r2SCAN predicts that V3AgCu in I4mm has a ρλ product along [001] of 14.67 10⁻¹⁶ Ω m².